Q: What does HSE06 give for Al4 Ni1 Rh1 [P4/mmm] (remark: doubtful: it includes the strain energy of another functional's geometry)?
A: The mixing energy relative to RhAl2 and NiAl2 in the Fm-3m structure is 4.357 meV/atom.